Computed values

1. Mo/a-Al2O3/Mo junction with (110)-oriented electrodes, O atom (bonded to 3 Al at 1.76 to 1.82 Å; 4.9 Å into the amorphous Al2O3 from the electrode's outer plane) in a stack: r2SCAN ΔSCF (remark: atoms' shifts narrowly missed their lab check; one small model of the interface; the stack has a lower, rebuilt form; the oxide's binding energies are probably too high) O 1s XPS peak position in binding energy (EF = 0, calibrated to one measured peak) 532.16 eV
2. bare Si(100), with buckled dimers (p(2×2)), surface Si atom (bonded to 3 Si, and to O of the adsorbate; 1.4 Å below the adsorbate-free surface's top heavy atom) beside reacted N2O (split into N2 (with no bond to the surface) and O (on Si)), coverage 0.85 per nm²: r2SCAN ΔSCF on r2SCAN+rVV10 geometries (remark: other products may be lower) Si 2p3/2 core-electron binding energy (CEBE) from the adsorbate-free substrate's vacuum level on a scale anchored to one measured line 105.04 eV, Si 2p3/2 CLS relative to the substrate component 0.80 eV, initial-state contribution to the Si 2p3/2 core-level shift relative to the substrate peak 0.57 eV, Si 2p3/2 XPS shift due to final-state effects, measured from the substrate's own peak 0.23 eV
3. wurtzite CdS (P63mc), C on S's site, with the pure elements as reservoirs: HSE06 (remark: not checked against measurements) defect formation energy E^f for a mid-gap Fermi level 6.78 eV, most stable charge state with the Fermi level at midgap 0.00 e, formation energy (charge +3, Fermi level at VBM) 4.57 eV, formation energy (charge +2, Fermi level at VBM) 5.01 eV, formation energy (charge 0, Fermi level at VBM) 6.78 eV, formation energy (charge -1, Fermi level at VBM) 7.96 eV
4. HfZrO4 (Pc), Pt on Hf's site, net spin 1 μB at charge +1 and 0 μB at charge 0: DD-r2SCAN configuration coordinate displacement ΔQ for the +1/0 transition 2.66 amu^½ Å, ΔR_max between charge states +1 and 0 0.18 Å
5. bare Ir(111), Cl atom (in BCl2; bonded to B, and to Ir of the surface) of the adsorbed product of the step BCl3 → BCl2* + Cl*, coverage 0.98 per nm²: r2SCAN+rVV10 (remark: the product may have lower forms) internuclear distance of the chlorine-boron bond 1.93 Å, r(Cl_ads–Ir_surf) 2.46 Å, height h above the top non-H atom of the adsorbate-free slab 2.5 Å
6. B substituting for Si at the (011) twin boundary in C54 TiSi2, 3.53 solute atoms per nm², with a the shortest axis and c the longest: r2SCAN min. B-Si interatomic distance, d_min 2.06 Å, min. B-Ti interatomic distance, d_min 2.39 Å, Bader charge of the B solute -1.17 e, normal expansion relative to the clean grain boundary -0.15 Å
7. amorphous InGaZnO_x (In/Ga/Zn molar ratio 3/1/1), O atom (bonded to 2 In and 2 Zn; 3.57 Å from the defect) at an O vacancy holding one H (charge +1; as H on metal; the missing O was bonded to 1 In and 3 Zn; nearest metals In at 2.0 Å, Zn at 2.1 Å, Zn at 2.2 Å, Zn at 2.7 Å and Zn at 3.2 Å): r2SCAN (remark: not checked against measurements; a learned potential made the glass; without the cell's charged background, about 0.2 eV higher per unit of positive charge; with the core hole its sign may differ) ΔEB(O 1s, initial state) with respect to the pristine-film O average 0.14 eV, defect-induced initial-state shift in the O 1s binding energy of the same atom 0.11 eV
8. t-ZrO2 (001) slab in vacuum (P42/nmc, 6 cation layers), planes indexed using lattice constants 3.6, 3.6, 5.2 Å, surface oxygen replaced by NH, 2 on each face of the 26 Å² cell: one-shot HSE06 on r2SCAN+rVV10 orbitals and geometries (remark: not checked against measurements; sensitive to the arrangement of H) ionization energy shift with respect to the bare film (referenced to the bulk band edge, average of both faces) -1.96 eV
9. amorphous In-Ga-Zn oxide (In:Ga:Zn = 1:2:1), O atom (neighbours Ga at 1.86 Å (which has 4 O), In at 2.13 Å (5 O), In at 2.23 Å (5 O), In at 2.31 Å (6 O); 2.62 Å from the defect) at an O vacancy (charge +2; the missing O was bonded to 1 In and 2 Ga; nearest metals Ga at 2.0 Å, In at 2.4 Å, Ga at 2.6 Å, Zn at 2.6 Å and In at 3.2 Å), 1 eV broadening, energy scale calibrated to ZnO's measured peak: LAK with a full core hole on r2SCAN geometries (remark: not checked against measurements; a learned potential made the glass; includes a lasting rearrangement of the glass) O K-edge absorption cross section at the 1st of 2 peaks 0.95 Mb, O K-edge XANES peak height (absolute cross section, 2nd of 2 peaks) 0.84 Mb
10. first intermediate in the aqueous cleavage of the Ge-O bond of GeH(GeH3)2-OH (a cluster model of germanium) by HF2⁻, 3 further explicit waters, etchant at 1 mol/L, associative path; at this point: adduct: ωB97M-V/SMD//B3LYP-D4 WBI(Ge–O_leaving) 0.48, IAO atomic charge at the Ge centre 0.58 e, leaving-oxygen IAO charge -0.81 e, Ge-F WBO (newly formed bond) 0.24
11. an isolated pair of neutral Te and W atoms, lowest electronic state found, head-on collision, by centre-of-mass energy: scalar-relativistic CCSD(T) (remark: not checked against measurements; lacks spin-orbit coupling, which matters here) classical turning point at 10 eV 1.747 Å, classical turning point at 30 eV 1.545 Å, classical turning point at 100 eV 1.260 Å
12. SiGe (F-43m) with Ga on 1.56% of the Ge sites (3.7×10²⁰ cm⁻³), ordered alloy, periodic array of neutral dopants, at the undoped r2SCAN lattice, no spin-orbit coupling: r2SCAN (remark: not checked against measurements) L-valley offset from the conduction band edge in the undoped material 0.421 eV, doping-induced shift of the L valley relative to the conduction band edge -0.001 eV
13. gaseous SiMe2Br⁻, singlet, anion of: bromodimethylsilicon: ωB97X-D3(BJ) energy of zero-point vibrations 2.001 eV
14. pre-reaction complex of the gas-phase ligand exchange SiHCl3 + AlI3 → SiHCl2I + AlClI2, total electron spin 0: r2SCAN-D4//ωB97X-D3(BJ) (remark: not checked against measurements) ΔH(298 K) relative to separated reactants -22.2 kJ/mol
15. dissociative electron capture by gaseous CF2I to give CF2⁻ and atomic iodine: r2SCAN-D4//ωB97X-D3(BJ) (remark: not checked against measurements) reaction threshold energy from thermochemistry at 0 K 0.75 eV
16. charge-compensated Ca-doped tetragonal Hf0.5Zr0.5O2 (P42/nmc) with Ca on 3.12% of cation sites and vacancies on 1.56% of O sites, lattice-matched to the polar phase's (001) plane under -1% biaxial strain, own minimum-energy orientation, cation disorder from a single Zr16Hf15CaO63 SQS: LDA (remark: the same calculation in r2SCAN+rVV10 missed its lab check) energy above the polar Pca2_1 film 21.3 meV per formula unit
17. wurtzite AlN (P63mc, no. 186), H interstitial (H_i), charge 0, spin 1/2, about C3v symmetry, nucleus: Al with 4 N at 1.89 to 1.92 Å and 1 H at 1.97 Å, 1.97 Å from the atom with the most spin, mean of 3 alike: r2SCAN on HSE06 geometries (remark: this charge is never the stable one) e²qQ/h of ²⁷Al 2.53 MHz, site spin magnetisation (Voronoi-cell integration) 0.003 electrons
18. gas-phase reaction WCl(OH)5 → W(OH)5 + Cl: PBE0-D3(BJ) R(W-Cl_LG) in the reactant, LG = leaving group 2.430 Å, total Wiberg-Mayer bond index to the leaving ligand 0.62, relaxed force constant of the breaking bond 129 N/m, q_Bader(leaving ligand) in the reactant -0.64 e, bond snapping energy (electronic, unrelaxed fragments) 410 kJ/mol
19. Al (Fm-3m, no. 225), (111) cleavage through a layer of substitutional S on Al sites, Γ_S = 3.63 nm⁻² (1 per 4 primitive 2D cells), cell charge q = 0, cleaved between atomic planes spaced by 2.30 Å: RPBE on rescaled r2SCAN geometries (remark: the same calculation in r2SCAN missed its lab check) relaxed ΔW_sep per S atom (bulk-to-surface E_seg, negative if embrittling) -1.43 eV, change in relaxed work of separation ΔW_sep/W_sep,0 relative to the pure crystal -52.8 %
20. amorphous-phase Ga2O3, O atom (bonded to 4 Ga; 2.97 Å from the defect) at an O vacancy (charge +2; the missing O was bonded to 3 Ga; nearest metals Ga at 2.3 Å, Ga at 2.4 Å, Ga at 2.7 Å, Ga at 3.0 Å and Ga at 3.3 Å): r2SCAN (remark: not checked against measurements; a learned potential made the glass; without the cell's charged background, about 0.2 eV higher per unit of positive charge; with the core hole its sign may differ) ΔEB(O 1s, initial state) with respect to the pristine-film O average 0.41 eV, defect-induced initial-state shift in the O 1s binding energy of the same atom -0.39 eV
21. elementary step SiF2(CH3)2* + * → SiF2CH3* + CH3* on W(110): non-spin-polarized r2SCAN+rVV10//rev-vdW-DF2 (remark: the same calculation in rev-vdW-DF2 missed its lab check; these minima needn't be the lowest) forward activation energy from the local minimum immediately preceding the transition state 0.507 eV, reverse barrier from the local minimum just after the transition state 1.117 eV
22. elementary step *SiCl3 → *SiCl2 + *Cl over Sc/Si-terminated ScSi(010) (lattice parameters ordered c < a < b): harmonic transition-state theory on r2SCAN+rVV10//rev-vdW-DF2 (remark: the same calculation in rev-vdW-DF2 missed its lab check on barriers; the program warned about an electronic state; the saddle has no imaginary mode on a rigid slab; the barrier may be too low, as DFT didn't follow the whole path) log10(k1/s⁻¹), forward step, T = 200 °C 12.2, log10(k1/s⁻¹), forward step, T = 300 °C 12.3, log10(k1/s⁻¹), forward step, T = 400 °C 12.3, log10 of the backward rate constant in site⁻¹ s⁻¹ at 300 °C and unit coverages 0.9
23. H2S on hydroxyl-covered monoclinic HfO2 (-111) with μ1-OH, bridging OH and H2O densities of 2.3, 2.3 and 2.3 nm⁻², respectively, associative (non-dissociative) adsorption at 0.76 nm⁻²: HSE06-D3//r2SCAN+rVV10 (remark: not checked against measurements; at best metastable, as a reacted form is lower in r2SCAN+rVV10) ΔE_ads (negative means binding) -0.72 eV
24. a-Si3N4 with 4.3 NH2/nm² and 4.3 NH/nm², etch step (*N)2(*NH)SiF + H2O(g) → (*N)(*NH)SiF(OH) + *NH (H2O breaking the Si-N back bond (to *N)), at the Si atom initially bonded to one F (1.61 Å) and three N (1.70, 1.78, 1.82 Å), 1.82 Å bond cleaved, 1.16 nm² surface cell: r2SCAN+rVV10 (remark: one patch of a glass that a learned potential made; one site of one small amorphous model; the surface is metastable, as it has a lower form) highest occupied level of the slab relative to the vacuum level before reaction -4.75 eV, pre-reaction lowest unoccupied energy level of the slab with respect to vacuum -0.89 eV, Δμz per cell (TS − initial surface, z pointing out of the surface) -0.03 e Å, q_Hirshfeld(reacting N, TS) -0.34 e
25. gas-phase abstraction Si(CH3)3(N(CH3)2) + OH → Si(CH2)(CH3)2(N(CH3)2) + H2O: ωB97X-D3(BJ) d(O–H) of the new bond in the second product 0.96 Å, Mayer bond order (MBO) of the newly formed O–H bond in the second product 1.00, Hirshfeld partial charge q(O) in the second product -0.33 e
26. aqueous conversion of [MoO2(C2O4)(OH)(H2O)]⁻ (distorted octahedral, singlet, ligand bound by 2 carboxyl O) to [MoO2(C2O4)(OH)]⁻ (trigonal bipyramidal, singlet, ligand bound by 2 carboxyl O), balanced by liquid water; ligand, in any protonation state: oxalate: PBE0-D3(BJ)/SMD//B3LYP-D4 with no outer waters (remark: not checked against measurements) standard free energy change ΔG° at 25 °C -4.5 kJ/mol
27. PbMgLi2 (Fm-3m, no. 225): PBEsol a 6.739 Å [lab value: a = 6.781 Å (Cu2MnAl type)]
28. Si-Ge bond breaking by HF2⁻(aq) in SiGe modeled as a SiH2(OH)-Ge(GeH3)3 cluster, microsolvated by 3 extra waters, 1 mol/L etchant, associative route: ωB97M-V/C-PCM//B3LYP-D4 (remark: this method missed its lab check; ωB97M-V's barriers for Ge and SiGe are far above those from measured etch rates) free energy of activation ΔG_act (25 °C, max. rise from reactants or any prior minimum) 59.5 kJ/mol, per-bond log10 TST rate (rate in s⁻¹) for 1 M etchant at T = 25 °C 2.4
29. AlRu (Pm-3m, no. 221), W atom occupying an Al lattice site (W_Al), rich conditions defined by equilibrium with the elemental solids or by vacancy formation energies falling to zero, other intermetallic or compound phases disregarded: r2SCAN (remark: not checked against measurements) solution energy of W under Ru-rich conditions, relative to bulk W -1.16 eV, solution energy of W under Al-rich conditions, relative to bulk W 0.27 eV
30. gaseous AlCl2(OCH2CF3): PBE0-D3(BJ) Al-L bond length (L bound through Cl) 2.085 Å, Al-L bond length (L bound through O) 1.719 Å, intrinsic atomic orbital (IAO) charge of the central Al atom 1.18 e, Bader charge of the central Al atom 2.48 e
31. the aqueous cleavage of the Si-Si bond of Si(SiH3)(OH)F-SiH3 (a cluster model of silicon) by OH⁻, 3 further explicit waters, etchant at 1 mol/L, associative path: B3LYP-D4/C-PCM (remark: this method missed its lab check) ΔG(lower → upper point) at T = 25 °C using the barrier-determining pair from ωB97M-V 48.5 kJ/mol
32. amorphous TiO2 with 4.1 OH/nm², reaction O-H* + Ru(tmm)(CO)3 → O-Ru(CO)3(tmm·H)* (Ru(tmm)(CO)3 = tricarbonyl(trimethylenemethane)ruthenium) at a full inhibitor layer of trimethoxy(propyl)silane (bound by Si(nPr)(OMe)3 + H* → SiC5H13O2* + CH4O; 2.0 per nm²), lateral cell area: 1.46 nm²: ωB97M-V//r2SCAN+rVV10 (remark: not checked against measurements; one patch of a glass that a learned potential made) ΔE‡ relative to the separated reactants 1.39 eV, Ea from the adsorbed state 2.11 eV, energy of the adsorbed products relative to the separated reactants -0.17 eV